{"formula": "LiW3Se9", "sg": "P1", "xc": "r²SCAN+rVV10", "total magnetic moment per atom [μB/atom]": 0.00}
{"formula": "NaBaBi", "sg": "P-62m", "xc": "r²SCAN+rVV10, an upper bound", "energy gain from the polar distortion [meV/atom]": 0.0, "energy barrier for polarization reversal [meV/atom]": 0.0}
{"formula": "LaZnPO", "sg": "P4/nmm", "xc": "PET-MAD, Reuss's bound at 300 K (on a structure that the potential relaxed and DFT didn't)", "KR (300 K, MLIP) [GPa]": 73}
{"formula": "Na2CN", "sg": "R3m", "xc": "r²SCAN+rVV10", "calculated E_gap [eV]": 0.00}
{"formula": "ThTe5", "sg": "Cmcm", "xc": "r²SCAN+rVV10", "hyperbolic window width ΔE [eV]": 1.85, "metric chroma (C*)": 7, "color coordinate L*": 78, "color coordinate a*": 3, "colour coordinate b*": 6, "minimum plasma frequency over polarization directions [eV]": 0.24}
{"formula": "Li2PtGa", "sg": "F-43m", "xc": "r²SCAN", "total magnetic moment per atom [μB/atom]": 0.00}
{"formula": "Li2NiGa", "sg": "F-43m", "xc": "GGA-PBEsol", "intrinsic (phonon-limited) resistivity along the easy transport direction at 300 K [micro-ohm cm]": 7.86, "electrical resistivity anisotropy ratio (max/min)": 1.00, "phonon contribution to the electrical resistivity at 77 K (Ziman formula) [micro-ohm cm]": 1.12, "phonon-limited (1/ρ)(dρ/dT) at T = 300 K [% per K]": 0.38, "Drude relaxation time at 300 K [fs]": 13.3, "plasma frequency (PBEsol) [eV]": 6.85}
{"formula": "ScZrTe2", "sg": "P-3m1", "xc": "r²SCAN+rVV10", "formation energy [eV atom⁻¹]": -1.13}
{"formula": "β-CsBiS2", "xc": "DD-r²SCANH with spin-orbit coupling", "DD-r2SCANH minimum direct gap minus fundamental gap [eV]": 0.19}
{"formula": "Y3ScO6", "sg": "Ia-3", "xc": "r²SCAN", "mean atomic volume [Å^3/atom]": 14.2}
{"formula": "BaCdSiTe4", "sg": "I-4", "xc": "r²SCAN+rVV10", "total magnetic moment per atom [μB/atom]": 0.00}
{"formula": "TlLaCd3Se5", "sg": "P3m1", "xc": "r²SCAN+rVV10, averaged at 300 K", "mean hole effective mass mh* [mₑ]": 1.43}